Computed values

NaFrH₂ (P4/nmm, no. 129) / DFT-r2SCAN / CBM effective mass: 0.43 m0
AgBO2 (C2/c) / PBEsol+D3(BJ) / CBM effective mass: 0.67 m0
Pt2S3Se (C2/m), sheet, 2 layers / OFR2 / CBM effective mass: 0.50 m0
Hf₂S₃Se (Pm, no. 6), nanosheet, 2-layer slab / HISS+SOC / CBM effective mass: 0.41 m0